The initial uptake of tetrakis(dimethylamido)molybdenum after the inhibitor acetylacetone (enol) (100 Pa; a full layer wherever it stays) on pristine Mo(110) compared with an amorphous Si₃N₄ surface carrying 4.3 NH₂ and 4.3 NH groups per nm² (precursor at 10 Pa) was studied in transition-state theory on optB88-vdW//r2SCAN+rVV10 (no better than guessing on published processes) (remark: r2SCAN+rVV10 missed its lab check on sticking probabilities; first steps on ideal surfaces, not a film's selectivity; one patch of a glass that a learned potential made; the limits are for a further step that takes 1 s or no time; the reference surface relaxed to a lower form; the slab has a lower form; this approach missed its lab check on selectivity; uptake on Mo(110) may be too high), where its lower limit of log10 r_uptake(Mo(110)) − log10 r_uptake(Si₃N₄) at 150 °C equals 34.3, its lower limit of log10 r_uptake(Mo(110)) − log10 r_uptake(Si₃N₄) at 250 °C equals 27.3, its lower limit of log10 r_uptake(Mo(110)) − log10 r_uptake(Si₃N₄) at 350 °C equals 22.5, its upper bound of log_10(r_Mo(110)/r_Si₃N₄), r = uptake rate, at 150 °C equals 56.5, its upper bound of log_10(r_Mo(110)/r_Si₃N₄), r = uptake rate, at 250 °C equals 45.2 and its upper bound of log_10(r_Mo(110)/r_Si₃N₄), r = uptake rate, at 350 °C equals 37.5.